r2SCAN predicts that CuGaAl in I4mm has a density of 6.154 g/cm³, a mean distance to the nearest neighbour of 2.613 Å, a lattice constant a of 2.761 Å, a lattice constant c of 11.34 Å and a shortest distance from Cu to another atom of 2.581 Å.

When Sc2Te3 (Sc2Te3 type, rhombohedral, R-3m) is measured, the density is 5.26 g/cm³ (298 K). r²SCAN+D3(BJ) predicts that Sc2Te3 in P-3m1 has a density of 5.154 g/cm³, a mean distance to the nearest neighbour of 2.874 Å, a lattice constant a of 4.125 Å, a lattice constant c of 10.34 Å and a mean distance from the Te site to its first shell of neighbours of 2.939 Å.

r2SCAN gives KRb2Cu3P2 in R-3m a density of 3.811 g/cm³, a mean distance to the nearest neighbour of 2.711 Å, a lattice constant a of 5.903 Å, a lattice constant c of 20.04 Å and a mean distance from the Rb site to its 14 nearest neighbours of 3.528 Å.

r2SCAN gives Nb2Mn3Sn in R-3m a density of 8.264 g/cm³, a mean distance to the nearest neighbour of 2.685 Å, a lattice constant a of 5.064 Å, a lattice constant c of 12.74 Å and a mean distance from the Sn site to its 6 nearest neighbours of 2.578 Å.

HSE06 predicts that ScAl4P5 in I-4 has a density of 2.368 g/cm³, a mean distance to the nearest neighbour of 2.392 Å, a lattice constant a of 8.791 Å, a lattice constant c of 5.586 Å and a mean distance from the P site to its 4 nearest neighbours of 2.414 Å.

r2SCAN predicts that ordered Ba0.5Sr0.5ZnGe in P-3m1 has a density of 5.334 g/cm³, a mean distance to the nearest neighbour of 2.833 Å, a lattice constant a of 4.379 Å, a lattice constant c of 9.392 Å and a mean distance from the Sr site to its 12 nearest neighbours of 3.374 Å.

HSE06+D3 predicts that CTe2 in Pa-3 has a density of 3.725 g/cm³, a mean distance to the nearest neighbour of 1.896 Å, a lattice constant a of 7.810 Å and a mean distance from the Te site to its first shell of neighbours of 1.896 Å.

r2SCAN predicts that Al5N2Sb3 in Imm2 has a density of 4.463 g/cm³ and a mean distance to the nearest neighbour of 2.153 Å.

r2SCAN gives Mg3PBr3 in Pm a density of 2.727 g/cm³, a mean distance to the nearest neighbour of 2.506 Å, a lattice constant a of 6.799 Å, a lattice constant b of 4.256 Å, a lattice constant c of 7.230 Å and a β of the conventional cell of 90.10 °.

r2SCAN predicts that Sr2ThS4 in Cmmm has a density of 4.053 g/cm³, a mean distance to the nearest neighbour of 2.860 Å, a lattice constant a of 8.556 Å, a lattice constant b of 12.08 Å, a lattice constant c of 4.244 Å and a mean distance from the Sr site to its 6 nearest neighbours of 3.027 Å.

HSE06 gives Cs5H4F in C2/m a density of 3.619 g/cm³, a mean distance to the nearest neighbour of 3.122 Å, a lattice constant a of 14.83 Å, a lattice constant b of 4.464 Å, a lattice constant c of 10.96 Å and a β of the conventional cell of 119.5 °.

Measurements on MgF2 (P42/mnm) find a density of 3.18 g/cm³ (Irtran-1). PBEsol gives MgF2 in Fd-3m a density of 1.288 g/cm³, a mean distance to the nearest neighbour of 1.868 Å, a lattice constant a of 8.629 Å and a mean distance from the F site to its 2 nearest neighbours of 1.868 Å.

r2SCAN predicts that Ba2MgCu in R3m has a density of 3.561 g/cm³, a mean distance to the nearest neighbour of 3.147 Å, a lattice constant a of 4.742 Å, a lattice constant c of 26.03 Å and a mean distance from the Cu site to its 3 nearest neighbours of 2.738 Å.

r2SCAN predicts that BaZn2AgGa in I4mm has a density of 6.548 g/cm³, a mean distance to the nearest neighbour of 2.779 Å, a lattice constant a of 4.583 Å, a lattice constant c of 10.76 Å, a mean distance from Zn to its 4 nearest neighbours of 2.638 Å and a mean distance from Ag to its 4 nearest neighbours of 2.697 Å.

PBEsol gives PbHfO3 in Cm a density of 10.23 g/cm³, a mean distance to the nearest neighbour of 2.110 Å, a lattice constant a of 8.269 Å, a lattice constant b of 8.192 Å, a lattice constant c of 4.157 Å and a β of the conventional cell of 90.57 °.

r2SCAN gives ordered TiRh2Si0.5Ge0.5 in Cmmm a density of 9.123 g/cm³, a mean distance to the nearest neighbour of 2.650 Å, a lattice constant a of 5.580 Å, a lattice constant b of 7.104 Å, a lattice constant c of 5.584 Å and a mean distance from Si to its 12 nearest neighbours of 2.694 Å.